Simulation summary

| formula | functional | remark | reaction energy relative to isolated adsorbed species, without coadsorbate interactions [eV] |
|---|---|---|---|
| the reaction CH2CHCH2* + O* → CH2CCH2* + OH* on Mo(111) | rev-vdW-DF2 | not checked against measurements | 0.53 |